## UNi4In [F-43m], lead substitutional on indium (Pb_In), substituted fraction x = 1/4
LDA+SOC results
density of states within about 0.4 eV of the Fermi level: 1.452 states/eV per atom
largest spin moment on one atom: 0.078 μB
largest orbital moment on one atom, in size: 0.147 μB

## L10 CoPt [P4/mmm], Pb substituting for Co, 1 in 16
PBEsol+DMFT results
largest lasting moment of a d shell in the paramagnet: 1.451 μB
largest instantaneous moment of a d shell: 1.853 μB